Calculated properties

crystal, system, theory, remark, "ΔE_onset (O K-edge XAS, relative to the same atom without the defect) [eV]", O K-edge XAS spectral centroid relative to that of the same atom in the absence of the defect [eV]
low-density amorphous InGaZnO₄ (5.53 g/cm³), "O atom (neighbours Ga at 1.85 Å (which has 3 O), Zn at 1.94 Å (4 O), In at 2.12 Å (6 O); 2.89 Å from the defect) at an O vacancy (charge 0; the missing O was bonded to 1 In, 1 Ga and 1 Zn; nearest metals Ga at 1.6 Å, In at 1.8 Å, Zn at 1.9 Å, Zn at 3.1 Å and Zn at 3.1 Å)", LAK with a full core hole on r2SCAN geometries, such values missed their lab check; a learned potential made the glass; includes a lasting rearrangement of the glass, -1.03, -0.23
amorphous In-Ga-Zn oxide (In:Ga:Zn = 2:1:2), "O atom (neighbours Ga at 1.80 Å (which has 4 O), In at 2.11 Å (5 O), In at 2.17 Å (5 O); 1.6 Å from the defect) at an O vacancy (charge +2; the missing O was bonded to 2 In, 1 Ga and 1 Zn; nearest metals Zn at 2.0 Å, Ga at 2.4 Å, In at 2.4 Å, In at 2.4 Å and Zn at 3.2 Å)", r2SCAN with half a core hole, such values missed their lab check; a learned potential made the glass; includes a lasting rearrangement of the glass, 0.03, -0.12
amorphous InGaZnO_x (In/Ga/Zn molar ratio 2/1/1), "O atom (neighbours In at 2.13 Å (which has 5 O), In at 2.16 Å (5 O), Ga at 2.20 Å (5 O), In at 2.33 Å (5 O); 2.44 Å from the defect) at an O vacancy (charge +2; the missing O was bonded to 4 In; nearest metals In at 2.1 Å, In at 2.5 Å, In at 2.6 Å, In at 2.7 Å and Zn at 3.6 Å)", r2SCAN with a full core hole, such values missed their lab check; a learned potential made the glass, -0.27, -0.28
amorphous In-Ga-O with In:Ga = 1:1, "O atom (of a hydroxyl; neighbours In at 2.13 Å (which has 6 O), In at 2.16 Å (5 O), Ga at 2.28 Å (6 O); H at 0.985 Å; 0.99 Å from the defect) at interstitial H (charge +1; as a hydroxyl; nearest metals In at 2.6 Å, Ga at 2.8 Å, In at 2.8 Å, Ga at 3.0 Å and Ga at 3.0 Å)", r2SCAN with half a core hole, such values missed their lab check; a learned potential made the glass, 1.90, 1.15